{"compound": "C₆H₉N₃O₂", "space_group": "P2₁2₁2₁, #19", "method": "r²SCAN+rVV10", "average Bader volume of C [Å3]": 7.9, "average Bader volume of H [Å3]": 4.5, "average Bader volume of O [Å3]": 17.2, "average Bader volume of N [Å3]": 14.4}
{"compound": "C₇H₁₄ClN₁₀O₆Pr", "space_group": "P1̄, #2", "method": "r²SCAN+rVV10", "average Bader volume of Pr [Å3]": 17.0, "average Bader volume of C [Å3]": 6.3, "average Bader volume of O [Å3]": 15.1, "average Bader volume of N [Å3]": 13.2, "average Bader volume of H [Å3]": 4.1, "average Bader volume of Cl [Å3]": 31.0}
{"compound": "PtCoCaGe₂", "space_group": "I4̄m2, #119", "method": "r²SCAN", "average Bader volume of Ca [Å3]": 13.4, "average Bader volume of Co [Å3]": 14.4, "average Bader volume of Pt [Å3]": 23.1, "average Bader volume of Ge [Å3]": 18.7}
{"compound": "NaMn2InBr6", "space_group": "C2/c", "method": "r²SCAN+U+rVV10", "average Bader volume of Na [Å3]": 9.8, "average Bader volume of Mn [Å3]": 15.4, "average Bader volume of In [Å3]": 31.0, "average Bader volume of Br [Å3]": 42.4}
{"compound": "Bi₂NiMg₄", "space_group": "I4/mcm, #140", "method": "r²SCAN", "average Bader volume of Mg [Å3]": 7.3, "average Bader volume of Ni [Å3]": 31.5, "average Bader volume of Bi [Å3]": 47.4}
{"compound": "Ba2SnS4", "space_group": "Ama2", "method": "r²SCAN+rVV10", "average Bader volume of Ba [Å3]": 27.5, "average Bader volume of Sn [Å3]": 18.0, "average Bader volume of S [Å3]": 33.8}
{"compound": "Au₄CuGe", "space_group": "C2/m, #12", "method": "r²SCAN", "average Bader volume of Cu [Å3]": 12.2, "average Bader volume of Au [Å3]": 19.5, "average Bader volume of Ge [Å3]": 14.8}
{"compound": "HgCuK₂F₆", "space_group": "I4/m, #87", "method": "r²SCAN+U", "average Bader volume of K [Å3]": 19.2, "average Bader volume of Cu [Å3]": 8.9, "average Bader volume of Hg [Å3]": 17.9, "average Bader volume of F [Å3]": 14.7}